First-principles data

PW91 predicts that a zinc substitutional on indium in InCu3O2 [R-3m] (1 out of 4) has a density of electronic states g(E) within roughly 0.4 eV on either side of the Fermi level of 0.152 states/eV per atom. r²SCAN+rVV10 predicts that AlBP2 [C2/m] has a density of electronic states g(E) within roughly 0.4 eV on either side of the Fermi level of 0.041 states/eV per atom. LDA gives KSb2 [Fd-3m] (remark: doubtful: the k-mesh, or the interpolation on it, may be too coarse) a density of electronic states g(E) within roughly 0.4 eV on either side of the Fermi level of 0.270 states/eV per atom. revPBE predicts that Ag3Pb3AuBi [Pmm2] has a density of electronic states g(E) within roughly 0.4 eV on either side of the Fermi level of 0.374 states/eV per atom. rSCAN gives a neutral aluminum vacancy in RhCuAl2 [P4/mmm] (supercell size: 32 atoms) a density of electronic states g(E) within roughly 0.4 eV on either side of the Fermi level of 0.322 states/eV per atom. PBE predicts that Fe3Co2Pt [P2/m] has a density of electronic states g(E) within roughly 0.4 eV on either side of the Fermi level of 0.942 states/eV per atom, a DOS spin polarization near EF of -62.87 % and a maximum local spin moment of 2.878 μ_B. r2SCAN predicts that a neutral hydrogen vacancy in actinium dihydride (AcH2) [Fm-3m] (supercell size: 48 atoms) has a density of electronic states g(E) within roughly 0.4 eV on either side of the Fermi level of 0.311 states/eV per atom. PBE gives ordered Hf0.5Zr0.5TaNbN3 [Cm] a density of electronic states g(E) within roughly 0.4 eV on either side of the Fermi level of 0.324 states/eV per atom and a ΔE_mix vs. Cm HfTaNbN3 and Cm ZrTaNbN3 of -0.710 meV per atom. PBE predicts that a germanium substitutional on silicon in TaSiAs [P4/nmm] (1 out of 8) has a density of electronic states g(E) within roughly 0.4 eV on either side of the Fermi level of 0.244 states/eV per atom. r2SCAN predicts that lautite (CuAsS) has a density of electronic states g(E) within roughly 0.4 eV on either side of the Fermi level of 0.076 states/eV per atom. r2SCAN predicts that In3Sn [Cmmm] (remark: doubtful) has a density of electronic states g(E) within roughly 0.4 eV on either side of the Fermi level of 0.436 states/eV per atom. PBE gives a neutral titanium vacancy (11-fold site) in Ti2P [P-62m] (supercell size: 27 atoms) (remark: doubtful) a density of electronic states g(E) within roughly 0.4 eV on either side of the Fermi level of 0.702 states/eV per atom. RPBE predicts that Au substituting for Co in Co2Ag [P-3m1] (25% Au) has a density of electronic states g(E) within roughly 0.4 eV on either side of the Fermi level of 0.967 states/eV per atom, a DOS spin polarization near EF of -69.42 %, a net spin magnetisation per cell of 5.351 μ_B and a maximum local spin moment of 1.887 μ_B. PBE+SOC gives a scandium substitutional on aluminum in CsCl-type AlRu (x_Sc = 12.5%) (remark: doubtful) a density of electronic states g(E) within roughly 0.4 eV on either side of the Fermi level of 0.756 states/eV per atom. PBE+D3(BJ) predicts that Mg4P2Se [P4/mmm] has a density of electronic states g(E) within roughly 0.4 eV on either side of the Fermi level of 0.380 states/eV per atom. PBEsol predicts that a selenium substitutional on nitrogen (next to 4 Hf and 2 Zr) in ordered Hf0.5Zr0.5N [P4/mmm] (1 out of 16) has a density of electronic states g(E) within roughly 0.4 eV on either side of the Fermi level of 0.307 states/eV per atom.